DFT results

BiIn₃S₄ (Cc), Agᵢ by r²SCAN+rVV10, against HSE06's band edges → defect's deepest level, from the nearer band edge 0.47 eV
MoSeS (P-3m1) by r²SCAN+rVV10 → energy of formation -0.86 eV per atom
ordered Ge₀.₄₃₇₅Si₀.₅₆₂₅ (P1) by r²SCAN+rVV10 → volume 21.1 Å³ per atom
Tb₃Pt₂Si₃ (Cmcm) by r2SCAN meta-GGA → energy of formation -1.20 eV per atom
BaSrLa4Be2O10 (P21) by r2SCAN meta-GGA → shear modulus 60 GPa, Young's modulus 156 GPa
HfZrO(100) slab (P2₁/c) by r2SCAN meta-GGA → surface energy 1.86 J/m²
NiCr₂S₄ (C2/m) by HSE06 hybrid DFT → computed least direct gap 1.65 eV
Ga₁₅NbSe₄₀ (P1) by r²SCAN+rVV10 → shear modulus 13 GPa, Young's modulus 32 GPa
Cu3VO6 (Cmc21) by r2SCAN meta-GGA → volume 12.5 Å³ per atom
CdAl₄As₄Se (R3m) by HSE06 hybrid DFT → computed least direct gap 2.42 eV, computed band gap with spin-orbit coupling 2.12 eV
TaBSe (R3̄m) by r²SCAN+rVV10, Reuss's bound at 300 K → Reuss bulk modulus at 300 K by r2SCAN 54.0 GPa
ordered Sc₁.₅Al₀.₅N (P6₃/mmc) by r2SCAN meta-GGA → volume 14.5 Å³ per atom
LiGaO2 (Pna21) by an optimally tuned hybrid (PBE-based) → tuned share of exact exchange at short range 30.3 %, spread of the Wannier function that it's tuned on 0.95 Å²
Mg₂Pd (Fd3̄m) by r2SCAN meta-GGA → volume 18.0 Å³ per atom
Ca3SnF2 (Cmcm) by HSE06 hybrid DFT → net moment 0.00 μB per atom
Na₂ReO₃ (P6₃/mcm) by HSE06 hybrid DFT → computed least direct gap 2.96 eV